At the optB86b-vdW on r²SCAN geometries level, a substitutional Na impurity at the Mo site (Na_Mo) in molybdenum carbide Mo2C (space group Pbcn, No. 60) (remark: not checked against measurements) shows a dissolution energy of Na with elemental bulk Na and Mo as reference states of 2.63 eV.

At the r2SCAN level, the V_Ti–S complex in titanium carbide TiC (space group Fm-3m, No. 225) (S in V_Ti (5 Ti, 6 C nearby), displaced host C, solution energy with vacancy formation, μ_S from S2(g), μ_Ti = elemental Ti) (remark: not checked against measurements) shows a solution energy E_sol excluding zero-point energy of 5.26 eV and a solution energy E_sol including zero-point energy of 5.31 eV.

According to PBEsol on rescaled r²SCAN geometries, the V_Si–Cl complex in molybdenum silicide MoSi2 (space group I4/mmm, No. 139) (Cl coordination: 5 Mo + 9 Si, incl. E_f of the Si vacancy, μ_Cl from Cl2(g), μ_Si from elemental Si) (remark: not checked against measurements; vacancy energies converge slowly with the cell's size in this crystal) has a solution energy E_sol excluding zero-point energy of 3.35 eV and a ΔE_sol (with r2SCAN ZPE correction) of 3.37 eV.

At the optB86b-vdW on r²SCAN geometries level, Au on Si's site in TiSi2 (space group Cmcm) (the lowest of the inequivalent sites, rich limits set by the pure elements or spontaneous vacancies, ignoring other compounds) (remark: not checked against measurements) shows a solution energy of Au under Ti-rich conditions, relative to bulk Au of -0.64 eV and a solution energy of Au under Si-rich conditions, relative to bulk Au of 0.21 eV.

According to r2SCAN, Ca on Ta's site in TaC (space group Fm-3m) (rich limits set by the pure elements or spontaneous vacancies, ignoring other compounds) (remark: not checked against measurements) has a solution energy of Ca under Ta-rich conditions, relative to bulk Ca of 0.75 eV and a solution energy of Ca under C-rich conditions, relative to bulk Ca of 0.12 eV.

At the optB86b-vdW on r²SCAN geometries level, a substitutional Cu impurity at the N site (Cu_N) in tantalum nitride TaN (space group P-62m, No. 189) (remark: not checked against measurements; may not be converged with the cell's size) shows a defect formation energy of dissolved Cu, chemical potentials set by bulk Cu and N2 of 7.28 eV.

At the optB86b-vdW on r²SCAN geometries level, a substitutional Ga impurity at the Si site (Ga_Si) in molybdenum silicide Mo3Si (space group Pm-3n, No. 223) (remark: not checked against measurements) shows a dissolution energy of Ga with elemental bulk Ga and Si as reference states of 0.53 eV.

At the r2SCAN level, a substitutional Sc impurity at the Ta site (Sc_Ta) in tantalum nitride Ta4N5 (space group I4/m, No. 87) (Δμ_i ≤ 0 and vacancy E_f ≥ 0 as the only bounds on the rich limits, no limits from other compounds) (remark: not checked against measurements) shows a solution energy of Sc under Ta-rich conditions, relative to bulk Sc of -2.10 eV and a solution energy of Sc under N-rich conditions, relative to bulk Sc of -4.06 eV.